Calculated properties

1. HgK2F4 (I4/mmm, no. 139): PBEsol volume 20 Å^3/atom
2. WGe2 (tungsten digermanide) (I4/mmm, no. 139): PET-MAD-S 1.6 (machine-learned potential) (remark: without LO-TO splitting) ω_max(Γ) 265 1/cm